Q: What does r²SCAN give for Mg3Zn3S4Se2 (space group P3m1, trigonal) (+2% strain applied along the [1-100] axis)?
A: The hole effective mass mh* harmonically averaged over directions is 0.496 m₀, the energy relative to the unstrained structure is 1.924 meV per atom and the uniaxial normal stress (compression negative) is 1.424 GPa.

Q: What does vdW-DF-C09 give for rock-salt rubidium fluoride (-1% strain applied along the [001] axis) (remark: doubtful)?
A: The hole effective mass mh* harmonically averaged over directions is 2.507 m₀.

Task: estimate the MS0 result for In4AlP3Sb2 (space group Imm2, orthorhombic).
Answer: hole effective mass mh* harmonically averaged over directions 0.100 m₀

Task: estimate the LDA result for CSe (space group Pnma) (at 1 GPa).
Answer: hole effective mass mh* harmonically averaged over directions 2.438 m₀

Task: estimate the vdW-DF-C09 result for BaLaBS4 (space group C2/m, monoclinic).
Answer: hole effective mass mh* harmonically averaged over directions 0.869 m₀

Task: estimate the MS-B86bl result for cubic rubidium cadmium fluoride (space group Pm-3m, cubic) (remark: doubtful).
Answer: hole effective mass mh* harmonically averaged over directions 1.106 m₀

Task: estimate the rev-vdW-DF2 result for Ca2GaSe4 (space group P21/c) (remark: doubtful).
Answer: hole effective mass mh* harmonically averaged over directions 3.431 m₀

Task: estimate the vdW-DF-C09 result for K2CdTiO4 (space group I-4, tetragonal) (strained +1.12% in shear between [001] and [110]) (remark: doubtful).
Answer: hole effective mass mh* harmonically averaged over directions 5.759 m₀

Task: estimate the vdW-DF-C09 result for C3H3BrO2 (space group Cmc21) (at 1 GPa).
Answer: hole effective mass mh* harmonically averaged over directions 5.046 m₀

Task: estimate the PBEsol result for Sc2NaAgTe4 (space group Ima2).
Answer: hole effective mass mh* harmonically averaged over directions 0.387 m₀

Q: What does r2SCAN+D3(BJ) give for Si2HCl5 (space group P21/c) (+3.6% uniaxial strain along [001], other dimensions held)?
A: The hole effective mass mh* harmonically averaged over directions is 2.979 m₀.

Q: What does LDA give for C3H20N4S10 (space group Fmm2, orthorhombic) (remark: doubtful)?
A: The hole effective mass mh* harmonically averaged over directions is 4.668 m₀.

Task: estimate the r²SCAN result for ZrSiC2 (space group P3m1).
Answer: hole effective mass mh* harmonically averaged over directions 0.341 m₀

Q: What does r2SCAN+D3(BJ) give for Hg3Bi2S2Cl8 (space group C2/m, monoclinic) (biaxially strained by +1.6% in the (100) plane) (remark: doubtful)?
A: The hole effective mass mh* harmonically averaged over directions is 1.516 m₀.

Task: estimate the HSE06 result for PbMg4S3Se2 (space group Imm2, orthorhombic) (remark: doubtful).
Answer: hole effective mass mh* harmonically averaged over directions 2.089 m₀

Q: What does PBEsol give for BaPbTi2O6 (space group Pmm2, orthorhombic) (remark: doubtful)?
A: The hole effective mass mh* harmonically averaged over directions is 0.874 m₀.